DFT results

r2SCAN run on Ti2MoAu (P4/mmm), (110) surface, 9.1 Å film finished: average distance from each atom to its closest neighbor = 2.643 Å, geometric slab thickness excluding atomic radii = 6.730 Å, minimum nearest-neighbour distance = 2.583 Å
HSE06+D3 run on BiISe (P2_1/m), 2D sheet, 1-layer slab finished: average distance from each atom to its closest neighbor = 2.938 Å, thickness between the outermost atoms = 3.959 Å, a = 4.231 Å, lattice parameter b = 7.449 Å
PBEsol run on Au2Si2Tb (I4/mmm), (100)-oriented surface, 4.2 Å thick film finished: average distance from each atom to its closest neighbor = 2.590 Å, geometric slab thickness excluding atomic radii = 2.251 Å, minimum nearest-neighbour distance = 2.489 Å
HSE06 run on CsZnInCl6 (P312), (11-20) surface, 12.9 Å film finished: average distance from each atom to its closest neighbor = 2.493 Å, geometric slab thickness excluding atomic radii = 12.80 Å, minimum nearest-neighbour distance = 2.171 Å
r2SCAN run on Hf2IrNZr (Cmcm), (110)-oriented surface, 12.4 Å thick film finished: average distance from each atom to its closest neighbor = 2.307 Å, geometric slab thickness excluding atomic radii = 11.43 Å, minimum nearest-neighbour distance = 2.078 Å
r2SCAN run on Au2RuY3 (P4/mmm), (101)-oriented surface, 9.9 Å thick film finished: average distance from each atom to its closest neighbor = 2.890 Å, geometric slab thickness excluding atomic radii = 8.661 Å, minimum nearest-neighbour distance = 2.669 Å
r2SCAN run on TiPdAu (I4mm), (110) surface, 9.4 Å film finished: average distance from each atom to its closest neighbor = 2.639 Å, geometric slab thickness excluding atomic radii = 7.172 Å, minimum nearest-neighbour distance = 2.555 Å
r2SCAN run on Ca2IrPdZn (Imm2), (100)-oriented surface, 4.2 Å thick film finished: average distance from each atom to its closest neighbor = 2.600 Å, geometric slab thickness excluding atomic radii = 2.838 Å, minimum nearest-neighbour distance = 2.392 Å
PBEsol run on SrRhCoAs2 (I-4m2), (100) surface, 3.9 Å film finished: average distance from each atom to its closest neighbor = 2.472 Å, geometric slab thickness excluding atomic radii = 3.373 Å, minimum nearest-neighbour distance = 2.253 Å
r2SCAN run on IrO4Ti (I4_1md), (110)-oriented surface, 4.6 Å thick film finished: average distance from each atom to its closest neighbor = 1.840 Å, geometric slab thickness excluding atomic radii = 4.308 Å, minimum nearest-neighbour distance = 1.809 Å
r2SCAN run on Hf5Ru4V (P4/mmm), (110)-oriented surface, 6.8 Å thick film finished: average distance from each atom to its closest neighbor = 2.736 Å, geometric slab thickness excluding atomic radii = 4.669 Å, minimum nearest-neighbour distance = 2.672 Å
r2SCAN run on Ag2STe (Cmc2_1), (100)-oriented surface, 11.1 Å thick film finished: average distance from each atom to its closest neighbor = 2.496 Å, geometric slab thickness excluding atomic radii = 10.09 Å, minimum nearest-neighbour distance = 2.417 Å